Sb₃Se₄ (R3̄m)
functional: rev-vdW-DF2
volume: 27.1 Å³/atom

USiS (P4/nmm), +1.6% biaxial strain in the (001) plane
functional: DFT-LDA
net moment: 0.52 μB/atom

LaAgO (P4/nmm)
functional: DFT (r2SCAN)
volume: 21.3 Å³/atom

C2Cl3N (P21/c), at 1.5 GPa
functional: HSE06+BSE
binding energy of the lowest direct exciton: 2.161 eV
energy of the lowest bright exciton: 4.745 eV
refractive index at 589 nm with excitons: 1.829

BaSrTi2O6 (P4mm), +1.6% biaxial strain in the (001) plane
functional: DFT (PBEsol)
remark: doubtful
birefringence (extraordinary less ordinary index): 0.002

In3Ga3PSb5 (Pmm2)
functional: PET-OMAD-S (machine-learned potential)
shear modulus (Hill average): 23.64 GPa
Young's modulus (Hill average): 62.34 GPa
Poisson's ratio (Hill average): 0.319
longitudinal speed of sound in a polycrystal: 3.571 km/s
transverse speed of sound in a polycrystal: 1.842 km/s
elastic Debye temperature: 213.7 K

tetragonal LaVO₄, +0.75% biaxial strain in the (001) plane
functional: DFT (PBEsol)
energy relative to the unstrained cell: 0.809 meV/atom
mean in-plane stress, positive in tension: 1.405 GPa

Cr₂Ru (Fd3̄m), at 1.5 GPa
functional: DFT (PBEsol)
calculated band gap: 0.00 eV

CdMg₂ZnS₄ (P3m1)
functional: DFT-LDA
calculated smallest direct gap: 1.851 eV

AuAgS₄ (P2/c), +3% biaxial strain in the (001) plane
functional: DFT (PBEsol)
energy relative to the unstrained cell: 7.798 meV/atom
mean in-plane stress, positive in tension: 2.075 GPa

AuSbSe (C2/m), at 4 GPa
functional: DFT (r2SCAN)
longest distance from Sb to its first shell of neighbours: 2.863 Å
change in volume: -7.524 %

WTiTa₂O₈ (Cm)
functional: DFT (PBEsol)
density of states within about 0.4 eV of the Fermi level: 0.191 states/eV per atom

SrY2H8 (P4/mmm)
functional: DFT (r2SCAN)
density: 2.801 g/cm³
mean distance to the nearest neighbour: 2.252 Å
lattice constant a: 5.274 Å
lattice constant c: 5.830 Å
mean distance from the H site to its 8 nearest neighbours: 2.491 Å

BeLi₂GeSe₄ (Ama2)
functional: DFT (PBEsol)
density: 3.911 g/cm³
mean distance to the nearest neighbour: 2.281 Å
lattice constant a: 7.894 Å
lattice constant b: 8.121 Å
lattice constant c: 10.90 Å
mean distance from the Li site to its 4 nearest neighbours: 2.496 Å

RuNi3Al4 (P4/mmm)
functional: SevenNet-0 (machine-learned potential)
elastic constant C44: 63.91 GPa
Poisson's ratio (Hill average): 0.393
longitudinal speed of sound in a polycrystal: 6.033 km/s
transverse speed of sound in a polycrystal: 2.530 km/s
elastic Debye temperature: 367.5 K

NiZn₂Al (P6₃/mmc)
functional: DFT (r2SCAN)
energy of formation: -0.28 eV/atom

Au₈In (I4/mmm), on the lattice of Pd8In
functional: DFT (r2SCAN)
mean distance to the nearest neighbour: 2.789 Å
mean distance from the Au site to its 12 nearest neighbours: 2.794 Å

TiFeB₂ (P2₁/c)
functional: PET-OMat-S (machine-learned potential)
lowest optical phonon at the zone centre (negative if imaginary): 157.4 cm⁻¹

BeHgGeSe₄ (I4̄)
functional: revM11
calculated smallest direct gap: 5.952 eV

La6IrO12 (R-3), +3% biaxial strain in the (0001) plane
functional: DFT (r2SCAN)
lattice constant a: 10.61 Å
lattice constant c: 9.689 Å
density: 6.421 g/cm³
mean distance to the nearest neighbour: 2.223 Å
shortest distance from La to its first shell of neighbours: 2.368 Å
longest distance from La to its first shell of neighbours: 2.867 Å

LaFe4Al8 (I4/mmm), spins alternating (110) planes
functional: DFT (r2SCAN)
volume: 15.2 Å³/atom

RbMnS₂ (I4̄m2)
functional: SCAN
remark: not the ground state
density of states within about 0.2 eV of the Fermi level: 0.465 states/eV per atom
mean Fermi velocity: 3.003 10⁵ m/s
spin polarisation near the Fermi level: 100 %
largest spin moment on one atom: 3.813 μB

KTaO3 (R-3)
functional: MS2
remark: doubtful: it includes the strain energy of another functional's geometry
energy relative to the Pm-3m structure: 33.53 meV/atom

Y₃Cu₃AlIn₂ (Amm2), Amm2 order with 67% unlike pairs
functional: DFT (r2SCAN)
lattice constant a: 3.916 Å
lattice constant b: 12.80 Å
lattice constant c: 7.292 Å
density: 6.487 g/cm³
mean distance to the nearest neighbour: 2.762 Å